Simulation summary

Ba2 Hf3 O9 Sr1 (P4/mmm) by MACE-MPA-0 (machine-learned potential) => shear modulus (Hill average) 97.21 GPa, Young's modulus (Hill average) 242.7 GPa, Poisson's ratio (Hill average) 0.248, longitudinal speed of sound in a polycrystal 6.073 km/s, transverse speed of sound in a polycrystal 3.513 km/s, elastic Debye temperature 474.6 K